formula	space group	system	method	remark	result
orthorhombic Pt3HgO6	Cmmm	-	LDA	doubtful: the gap is so narrow that the bands may be crossed or inverted	theoretical minimum direct energy gap 0.198 eV
cubic potassium hexachloromolybdate(IV)	Fm-3m	under biaxial strain of +0.75% in the (111) plane	PBE	-	magnetic moment 0.22 μB per atom
cubic LiLu4AlSe8	F-43m	-	PET-MAD-S 1.6 (machine-learned potential)	-	bulk modulus B0 55 GPa
Lu2InGaO6	P-6m2	-	PBEsol	-	effective mass of electrons 0.32 m₀